Calculated properties

Crystal  Space group  Theory  K_0 [GPa]
Al₂GaBN₄  I-4, no. 82  SOGGA  233
Al₂Si₂S₃O₃  P1, no. 1  HISS  113
Al₂SiSe  I-42d, no. 122  DFT-PBEsol  63
Ca2YCu3  P4/mmm  PET-MAD-S 1.6 (machine-learned potential)  48
Pt₂Ru₄NbTa  I4/mmm, no. 139  DFT-HSE06  311
Pt₃Ru₅  P-6m2, no. 187  DFT-PBEsol  317
Mg3Rh2PdIn3  P-62m  PET-OMat-S (machine-learned potential)  87
Nb₂TaSb₃  I4₁md, no. 109  DFT-PBEsol  142
AgAuZnSiSe4  I-4  HISS+SOC  64
Ag₂TeS  Cmc2₁, no. 36  DFT-r2SCAN  42
Ti2WZn  Fm-3m  DFT-PBEsol  166
Ni₅Mo  P-62m, no. 189  DFT-HSE06  241
CdCu₂SiSe₂Te₂  C2, no. 5  DFT-r2SCAN  60
In₄TiZr₃Sc₄  C2/m, no. 12  PET-OMat-S (machine-learned potential)  79
Y2Pt2In  Immm  PET-OMat-S (machine-learned potential)  102
La₂MgSr  Pmm2, no. 25  DFT-HSE06  20